Computed values

r²SCAN run on cubic GaMn2Ta (space group Fm-3m, No. 225) finished: Debye temperature from elastic wave velocities = 329.4 K